a-SiCN:H with 39 at.% H (modeled as Si₃₆N₂₂C₂₈H₅₄), reaction Si-CH3 + NH3 → Si-NH2 + CH4 of one molecule with one Si-CH3 bond, after the molecule has cleaved one typical 1.87 Å bond between the attacked Si center with 2 N and 2 C ligands and a leaving C connected to 3 H and 1 Si at 110, 111 and 113 degrees to that bond by r2SCAN+rVV10 (remark: the glass is a bond-switching model) -> attacked-Si Bader charge 3.02 e, q_Bader(N of the molecule) -1.61 e